Simulation summary

clean Ru(0001) surface, reaction [CH3O3S]* + Ru(tmm)(CO)3 → [CH3O3S]Ru(tmm)(CO)2* + CO (Ru(tmm)(CO)3 = tricarbonyl(trimethylenemethane)ruthenium) at a full inhibitor layer of methanesulfonic acid (bound by MeSO3H → CH3SO3* + ½ H2; 5.7 per nm²), 1.57 nm² cell / rev-vdW-DF2//r2SCAN+rVV10 (remark: not checked against measurements; an unconfirmed saddle) / transition-state energy referenced to the reactants at infinite separation 1.27 eV / activation energy from the adsorbed state 1.60 eV